Simulation summary

* Sr₂AlO₃H in I4mm, ε_biax = +3% in the (110) plane: HSE calculated E_g^dir 5.683 eV
* ordered Ga₀.₂₅Al₀.₇₅N in P3m1, at 10 GPa: GGA-PBEsol mean atomic volume 10.2 Å^3/atom
* Cd4HgO5 in I4/m: LDA formation enthalpy -1.24 eV per atom
* chalcopyrite BeSiN2 in I-42d, +0.75% biaxial strain in the (100) plane: TASK calculated E_g 4.83 eV
* ordered Sn₀.₂₅Ge₀.₇₅ in P3m1, [11-20] axis strained uniaxially by -3%: GFN1-xTB (tight binding) strain-induced change in total energy 5.419 meV per atom, uniaxial stress (+ tensile, − compressive) -2.215 GPa
* K₂AgSbO₄ in I-4: GGA-PBEsol (remark: doubtful) average high-frequency dielectric constant 3.942, long-wavelength index of refraction (isotropic average) 1.985
* Al2WO6 in P-31m, at 10 GPa: GGA-PBEsol lowest zone-center optical phonon frequency (negative if imaginary) 264.0 cm-1, Tr(κ_L)/3 at 300 K 33.37 W/m·K, lattice thermal conductivity perpendicular to the c axis at 300 K 31.67 W/m·K, lattice thermal conductivity parallel to c (300 K) 36.78 W/m·K, average lattice thermal conductivity of the isotopically pure crystal at 300 K 33.83 W/m·K
* TiSn₂S₃Se₃ in P3m1: HSE06+D3(BJ) second-order elastic constant C13 15.44 GPa, second-order elastic constant C33 46.05 GPa, second-order elastic constant C44 14.89 GPa, Poisson's ratio from the Hill-averaged bulk and shear moduli 0.232
* ordered Cs₂RbP₀.₅As₀.₅ in P-6m2: PET-OMAD-S (machine-learned potential) lowest zone-center optical phonon frequency (negative if imaginary) 34.58 cm-1
* ordered Mg₀.₂₅Zn₀.₇₅S in P-4m2: r²SCAN (remark: without LO-TO splitting) highest-frequency Γ mode without LO–TO splitting 404 cm-1
* ordered Mg₀.₃₇₅Hg₀.₆₂₅S₀.₆₂₅Te₀.₃₇₅ in P3m1: PET-OMat-S (machine-learned potential) bulk modulus B 42 GPa
* Na₂SrSnCl₆ in R3: r²SCAN lowest zone-center optical phonon frequency (negative if imaginary) 67.17 cm-1
* Ti₆In₂O in P4/mmm: GGA-PBEsol bulk modulus B 135 GPa
* In3Ga3Al2As8 in R3m: GGA-PBEsol formation enthalpy -0.27 eV per atom
* Mo₂IrZn in P4/mmm: AM05 mean density of states in a window of roughly ±0.2 eV centred on E_F 0.882 states/eV per atom, average Fermi velocity 3.742 10⁵ m/s
* Sc₆Ga₂N in Fm-3m, ε_biax = +1% in the (001) plane: GGA-PBEsol mean density of states in a window of roughly ±0.2 eV centred on E_F 0.836 states/eV per atom, strain-induced change in total energy 1.930 meV per atom, average in-plane stress (tensile positive) 1.571 GPa
* NiPtAl₄ in P4/mmm: LDA mean density of states in a window of roughly ±0.4 eV centred on E_F 0.405 states/eV per atom, formation energy referenced to the Fm-3m phases of PtAl₂ and NiAl₂ 7.191 meV per atom
* TiO2 in I4/mmm: HSE calculated E_g 5.03 eV [experiment: TiO2 (anatase, I41/amd): band gap = 3.2 eV (bulk value)]
* Zr4NiPd in P4/mmm: r²SCAN (remark: without LO-TO splitting) highest-frequency Γ mode without LO–TO splitting 231 cm-1
* Al₄BAs₅ in R3m: GFN1-xTB (tight binding) (remark: without LO-TO splitting) highest-frequency Γ mode without LO–TO splitting 580 cm-1
* SrAgLiSi₂ in I-4m2: HSE mean atomic volume 20.2 Å^3/atom
* In₂AlGaNSb₃ in Pmm2: HSE (remark: doubtful: the cell and its end members may not have kept one structure) formation energy referenced to the Pmm2 phases of In₂Al₂NSb₃ and In₂Ga₂NSb₃ 35.46 meV per atom
* MgAl₂Se₄ in I-4: PET-MAD-S 1.6 (machine-learned potential) second-order elastic constant C44 33.63 GPa, Poisson's ratio from the Hill-averaged bulk and shear moduli 0.260, polycrystalline longitudinal sound velocity 4.289 km s⁻¹, aggregate shear-wave velocity V_S 2.444 km s⁻¹, Debye characteristic temperature from elastic data 274.9 K
* RbAgTe in P6₃/mmc: LAK formation enthalpy -0.79 eV per atom
* Ag4S5O in C2: r²SCAN mean atomic volume 19.5 Å^3/atom
* BaScS₂F in P4/mmm: r2SCAN0+SOC calculated E_g^dir 3.524 eV
* Cs₂AgSb in Cmcm: Hartree-Fock bulk modulus B 11 GPa
* NaBeSb in P-6m2: HSE (remark: without LO-TO splitting) highest-frequency Γ mode without LO–TO splitting 546 cm-1
* WVN in C2/m: HSE (remark: doubtful: it includes the strain energy of another functional's geometry) formation enthalpy -0.49 eV per atom
* Hf2Zr2O in P4/mmm: HSE second-order elastic constant C33 215.0 GPa, second-order elastic constant C44 102.2 GPa, Poisson's ratio from the Hill-averaged bulk and shear moduli 0.245, polycrystalline longitudinal sound velocity 5.000 km s⁻¹, aggregate shear-wave velocity V_S 2.905 km s⁻¹, Debye characteristic temperature from elastic data 362.5 K
* Ga3Al2PAs4 in R3m: mTASK hole conductivity effective mass (directional harmonic mean) 0.221 m₀
* Sr₂Y₂O₅ in C2/m: SCAN calculated E_g 3.83 eV